* reaction cyclo[C(CH2CH3)CH2CH2CHCH]* → EtCpH* + H* on Ru(0001), EtCpH: 1-ethylcyclopentadiene: r²SCAN+rVV10//rev-vdW-DF2 (remark: the same calculation in rev-vdW-DF2 missed its lab check) intrinsic activation energy of the surface step, from the adsorbed reactant 0.43 eV
* reaction (Cp)* → CHCHCHCHCH* on Rh(111) precovered with 3.0 I per nm², simulation cell of 1.01 nm² in the surface plane: RPBE//rev-vdW-DF2 intrinsic activation energy of the surface step, from the adsorbed reactant 1.38 eV, reverse activation barrier from the adsorbed product 0.73 eV, ΔΔE_TS (covered − clean, each vs. gas phase) 0.42 eV
* the reaction cyclo[C(CH2CH3)(SiCl3)CHCHCHCH]* → cyclo[C(CH2CH3)(SiCl2)CHCHCHCH]* + Cl* on Si-terminated IrSi(011) (axes b < a < c): optB88-vdW//rev-vdW-DF2 (remark: the same calculation in rev-vdW-DF2 missed its lab check) intrinsic activation energy of the surface step, from the adsorbed reactant 2.20 eV, TS energy vs. gas-phase reactant 0.39 eV
* *SiI → *I + *Si on Mo(110), Si precoverage 16.9 atoms/nm², simulation cell of 1.12 nm² in the surface plane: optB88-vdW//rev-vdW-DF2 (remark: the same calculation in rev-vdW-DF2 missed its lab check on clean surfaces' barriers; the surface itself rearranges; the barrier may be too high, as the path starts above the reactants' lowest state; the saddle has no imaginary mode on a rigid slab) intrinsic activation energy of the surface step, from the adsorbed reactant 0.46 eV
* surface reaction MoO(OH)Br2_ads → MoOBr2_ads + OH_ads on Mo3Si(110), Si termination: rev-vdW-DF2 (remark: this method missed its lab check) intrinsic activation energy of the surface step, from the adsorbed reactant 0.34 eV
* reaction HCl* → Cl* + H* on Si-terminated C54-TiSi2(111) precovered with 10.3 Cl per nm², simulation cell of 1.36 nm² in the surface plane: rev-vdW-DF2 (remark: this method missed its lab check on clean surfaces' barriers; the surface itself rearranges; the layer rearranges into a lower form than its reference; an adsorbed state may be short-lived; the layer has a lower arrangement that the search missed; counts from the reactant's rearranged layer; may include a further rebuilding of the surface; the saddle is mainly another motion than the bond's breaking) intrinsic activation energy of the surface step, from the adsorbed reactant 0.71 eV, reverse barrier height, E_b,rev, from products at infinite separation on the surface 1.39 eV
* the reaction TiNBr2* → TiNBr* + Br* on N/Ti-terminated TiN(100): r²SCAN+rVV10//rev-vdW-DF2 (remark: the same calculation in rev-vdW-DF2 missed its lab check; the saddle has no imaginary mode on a rigid slab) intrinsic activation energy of the surface step, from the adsorbed reactant 1.33 eV
* the reaction cyclo[CCH(O)CH2CH2CCHCH2CH2]* → cyclo[CCH(O)CH2CH2CCHCH2CH]* + H* on Ir(111): r²SCAN+rVV10//rev-vdW-DF2 (remark: the same calculation in rev-vdW-DF2 missed its lab check) intrinsic activation energy of the surface step, from the adsorbed reactant 0.15 eV
* the reaction SiICH2CHCH2* → SiCH2CHCH2* + I* on Si-terminated MnP-type RhSi(011) (axes b < a < c): r²SCAN+rVV10//rev-vdW-DF2 (remark: the same calculation in rev-vdW-DF2 missed its lab check) intrinsic activation energy of the surface step, from the adsorbed reactant 0.30 eV
* reaction NiCp(NO)* → Ni(cyclo[CCHCHCHCH])(NO)* + H* on Ni/Si-terminated NiSi(111): optB88-vdW//rev-vdW-DF2 (remark: the same calculation in rev-vdW-DF2 missed its lab check) intrinsic activation energy of the surface step, from the adsorbed reactant 1.76 eV, TS energy vs. gas-phase reactant -1.10 eV
* dissociation of MoO2(NH)Br2* into MoO2Br2* and NH* on Mo/N-terminated β-Mo2N(001): rev-vdW-DF2 (remark: this method missed its lab check) intrinsic activation energy of the surface step, from the adsorbed reactant 1.30 eV
* surface reaction Ti(CH3C(CH2)CH3)Cl3(ads) → TiCl3(ads) + CH3C(CH2)CH3(ads) on Al-terminated Al3Ti(110): RPBE//rev-vdW-DF2 (remark: the barrier may be far too high, as the path may not begin at the reactant's lowest pose) intrinsic activation energy of the surface step, from the adsorbed reactant 0.28 eV